Computed values

[mBEEF] Ag2Al2Se2TeS (P1, #1): AgAlSeTe–AgAlSeS mixing energy (Cc endmembers as reference) = 9.304 meV atom⁻¹